With rev-vdW-DF2, we obtain for CH2CHCHC(a) → CHCHCHC(a) + H(a) on IrAl(110)-Al/Ir (remark: not checked against measurements) a surface reaction energy ΔE, each adsorbate in its own cell of -0.02 eV.